Calculated properties

Calculations on a nanosheet of monoclinic HfZrTaS$_{6}$ in Cm, no. 8 (1L nanosheet) with TASK yield a DOS within ~0.2 eV of E$_{F}$ of 0.293 states/eV per atom.

With r2SCAN meta-GGA, we obtain for orthorhombic YPt$_{4}$Ge (001) in Pmma, no. 51 (6.8 Å thick film) a WF of 3.58 eV.

With sX-LDA, we obtain for Sb at the Se position (Sb$_{Se}$) in orthorhombic strontium selenite in Pnma, no. 62 (Sb doping level: 25%) (remark: doubtful: the k-mesh, or the interpolation on it, may be too coarse) a calculated largest spacing between adjacent energy levels near the Fermi level of 1.073 eV, a total magnetization of the cell of 0.333 μ_B and a largest on-site spin moment of 0.221 μ_B.

With DFT (PBEsol), we obtain for a neutral Ga-on-Ca antisite (Ga$_{Ca}$) in orthorhombic CaCoGa$_{4}$ in Pmma, no. 51 (24-atom host supercell, chemical potentials taken from the elemental phases) a ΔE$_{f}$ of 1.95 eV.

With r2SCAN meta-GGA, we obtain for TaMnNiRh5 in Pmmm a DOS within ~0.4 eV of E$_{F}$ of 0.879 states/eV per atom, a spin polarisation in the vicinity of the Fermi level of 14.15 %, a largest on-site spin moment of 3.873 μ_B and a formation energy referenced to the P4/mmm phases of TaMnRh$_{6}$ and TaMnNi$_{6}$ of 2.677 meV/atom.

Calculations on monoclinic CaMgAg$_{2}$Au$_{3}$ in C2, no. 5 with DFT-LDA (remark: doubtful: it includes the strain energy of another functional's geometry) yield an E$_{f}$ of -0.44 eV atom⁻¹.

Calculations on monoclinic NbPt$_{2}$Pd$_{6}$ (001) in C2/m, no. 12 (5.9 Å thick film) with r²SCAN+D3(BJ) yield a DOS within ~0.2 eV of E$_{F}$ of 0.903 states/eV per atom.

Calculations on Ag3BiTe4 in C2/m with DFT-LDA yield a DOS within ~0.4 eV of E$_{F}$ of 0.418 states/eV per atom.

With DFT (PBEsol), we obtain for In3Au6Bi2Sb in Cm a formation energy referenced to the R3m phases of InAu$_{2}$Sb and InAu$_{2}$Bi of 0.676 meV/atom.

With HSE06 hybrid DFT, we obtain for Sb at the Si position (Sb$_{Si}$) in orthorhombic SrTiSi$_{2}$O$_{7}$ in Cmcm, no. 63 (sublattice concentration 1/8) an a of 5.361 angstrom, a b of 14.60 angstrom, a cell length c of 7.160 angstrom, an avg. dopant–NN distance (4 neighbors) of 1.949 angstrom and a volume change per atom of 1.295 %.

Calculations on RuPdGa2 in Fm-3m with DFT (PBEsol) yield a DOS within ~0.4 eV of E$_{F}$ of 0.442 states/eV per atom.

Calculations on tetragonal ZnIn$_{2}$SiN$_{4}$ in I$\bar{4}$2m, no. 121 with HSE06 hybrid DFT yield a cell volume per atom of 12.7 Å³/atom.